Computed values

Task: estimate the r2SCAN+rVV10 result for Fm-3m magnesium selenide (100) with a Pm-3n Mo<sub>3</sub>Ge(100) overlayer.
Answer: shortest distance across 2.49 Å and interface dipole 0.61 eV